Q: What does DFT-PBEsol give for MgCd2ZnTe4 (Pmm2, no. 25)?
A: The average electron effective mass is 0.09 m0.

Task: estimate the r²SCAN+rVV10 result for LuAl2N3 (Imm2, no. 44).
Answer: average electron effective mass 0.48 m0

Task: estimate the TASK result for K3AuC4N4 (R3c, no. 161).
Answer: average electron effective mass 7.71 m0

Task: estimate the DFT-PBEsol result for NbFeAs (F-43m, no. 216).
Answer: average electron effective mass 0.29 m0

Task: estimate the DFT-r2SCAN result for CdHg2ZnS4 (Amm2).
Answer: average electron effective mass 0.09 m0

Q: What does DFT-r2SCAN give for KAg3SnSe4 (P-43m)?
A: The average electron effective mass is 0.26 m0.

Task: estimate the r²SCAN+rVV10 result for NaScGeO4 (I-4, no. 82).
Answer: average electron effective mass 0.56 m0

Task: estimate the N12 result for Li2GaRhO4 (P2/m, no. 10).
Answer: average electron effective mass 1.10 m0

Task: estimate the r²SCAN+D3(BJ) result for BeCa3O4 (I-42m).
Answer: average electron effective mass 0.45 m0

Q: What does DFT-PBEsol give for K4AuBr2Cl (P2/m, no. 10)?
A: The average electron effective mass is 0.67 m0.

Q: What does mBJ give for half-Heusler NbIrSn?
A: The average electron effective mass is 0.24 m0.

Task: estimate the r²SCAN+rVV10 result for InAl2NP2 (Imm2).
Answer: average electron effective mass 0.19 m0

Task: estimate the DFT-PBEsol result for MgAlNS (P4/mmm) (remark: doubtful: the gap is so narrow that the bands may be inverted).
Answer: average electron effective mass 0.07 m0

Q: What does DFT (LDA) give for K2MgZrS4 (P2/m, no. 10)?
A: The average electron effective mass is 0.48 m0.

Q: What does DFT-PBEsol give for MgCdZn2Te2Se2 (C2, no. 5) (remark: doubtful: the cell isn't fully relaxed)?
A: The average electron effective mass is 0.09 m0.

Task: estimate the MVS result for RbKPdBr4 (Pmmm, no. 47).
Answer: average electron effective mass 1.02 m0